Within r2SCAN+SOC, a neutral Ga vacancy in Ti3GaC (Pm-3m) (40-atom cell, from the pure elements) is found to have a defect formation energy of 4.01 eV. Neutral antisite cobalt on the nickel sublattice (Co_Ni) (site 1 of 2) in CoPtNi6 (P-6m2) (pure-element reservoirs, 24-atom supercell) was studied in PBEsol, where its defect formation energy equals -0.10 eV. Within r²SCAN, a neutral nickel vacancy (V_Ni) (next to 4 Ni and 8 Pt) in Pt4Ni3Ga (C2/m) (pure-element reservoirs, 32-atom supercell) (remark: doubtful: it includes the strain energy of another functional's geometry) is found to have a defect formation energy of 0.96 eV. Within r²SCAN, a neutral bismuth vacancy (V_Bi) (site 1 of 2) in Ba8Bi5Se (I-4) (pure-element reservoirs, 28-atom supercell) is found to have a defect formation energy of 1.40 eV. Within PBEsol, a neutral magnesium vacancy (V_Mg) (site 4 of 7) in Mg14YSn (Amm2) (pure-element reservoirs, 32-atom supercell) is found to have a defect formation energy of 0.99 eV. A neutral Sr vacancy in Sr2RuRhGe2 (P-4m2) (24-atom cell, from the pure elements) was studied in PET-OMat-S (machine-learned potential) (remark: doubtful: it relaxed to a cell whose proportions differ from the given one's by over 8%), where its defect formation energy equals 1.80 eV. A neutral native gold interstitial (Au_i) in Cs2AuBr7 (I4/mmm) (pure-element reservoirs, 30-atom supercell) was studied in r²SCAN (remark: doubtful: the cell, or its vacuum, may be too small for this result), where its defect formation energy equals 1.17 eV. A neutral Cl vacancy (site 2 of 3) in Ru2Cl5I (Amm2) (32-atom cell, from the pure elements) was studied in BEEF-vdW (remark: doubtful: it includes the strain energy of another functional's geometry), where its defect formation energy equals 2.31 eV.